Within DFT-PBEsol, CeCu₂LaSn₂ (space group P-6m2, No. 187) (2 + 2 superlattice) is found to have a ρ of 7.702 g cm⁻³, an average nearest-neighbor distance ⟨d_NN⟩ of 2.807 Å, a lattice parameter a of 4.526 Å, a lattice parameter c of 15.64 Å, a mean separation ⟨d⟩ between lanthanum and its 12 closest neighbors of 3.368 Å and a mean separation ⟨d⟩ between cerium and its 12 closest neighbors of 3.169 Å.
Within DFT-PBEsol, BiGa₂In₂P₂Sb (space group P3m1, No. 156) (2 + 2 superlattice) is found to have a ρ of 5.740 g cm⁻³, an average nearest-neighbor distance ⟨d_NN⟩ of 2.566 Å, a lattice parameter a of 4.211 Å, a lattice parameter c of 28.70 Å, a mean separation ⟨d⟩ between antimony and its 4 closest neighbors of 2.707 Å and a mean separation ⟨d⟩ between bismuth and its 4 closest neighbors of 2.805 Å.
Within DFT-PBEsol, C₄HfNbSi₂ (space group P3m1, No. 156) (1 + 1 superlattice) is found to have a ρ of 6.205 g cm⁻³, an average nearest-neighbor distance ⟨d_NN⟩ of 1.951 Å, a lattice parameter a of 3.266 Å, a lattice parameter c of 10.88 Å, a mean separation ⟨d⟩ between hafnium and its 4 closest neighbors of 2.120 Å and a mean separation ⟨d⟩ between niobium and its 4 closest neighbors of 2.067 Å.
MoWS3Se (space group P3m1) (1 + 1 superlattice) was studied in PBE+D3(BJ), where its ρ equals 7.030 g cm⁻³, its average nearest-neighbor distance ⟨d_NN⟩ equals 2.426 Å, its lattice parameter a equals 3.182 Å, its lattice parameter c equals 12.25 Å, its mean separation ⟨d⟩ between molybdenum and its 6 closest neighbors equals 2.406 Å and its mean separation ⟨d⟩ between tungsten and its 6 closest neighbors equals 2.466 Å.
Within DFT-PBE, IrPd (space group P-3m1, No. 164) (4 + 4 superlattice) is found to have a ρ of 16.60 g cm⁻³, an average nearest-neighbor distance ⟨d_NN⟩ of 2.728 Å, a lattice parameter a of 2.763 Å, a lattice parameter c of 18.08 Å, a mean separation ⟨d⟩ between iridium and its 12 closest neighbors of 2.743 Å and a mean separation ⟨d⟩ between palladium and its 12 closest neighbors of 2.787 Å.
Within DFT-r2SCAN, MoSi₂Ti (space group P-6m2, No. 187) is found to have a ρ of 5.588 g cm⁻³, an average nearest-neighbor distance ⟨d_NN⟩ of 2.572 Å, a lattice parameter a of 2.965 Å, a lattice parameter c of 7.804 Å and a mean separation ⟨d⟩ between silicon and its 12 closest neighbors of 2.781 Å.
Within DFT (LDA), LiNaO₆Ta₂ (space group R3, No. 146) is found to have a ρ of 7.369 g cm⁻³, an average nearest-neighbor distance ⟨d_NN⟩ of 1.975 Å, a lattice parameter a of 5.282 Å, a lattice parameter c of 13.65 Å and a mean separation ⟨d⟩ between tantalum and its 6 closest neighbors of 1.977 Å.
AlAsGaN (space group Pmm2, No. 25) was studied in DFT-PBEsol, where its ρ equals 4.806 g cm⁻³, its average nearest-neighbor distance ⟨d_NN⟩ equals 2.091 Å, its lattice parameter a equals 3.489 Å, its b lattice parameter equals 3.629 Å, its lattice parameter c equals 5.066 Å and its mean separation ⟨d⟩ between aluminum and its 2 closest neighbors equals 1.957 Å.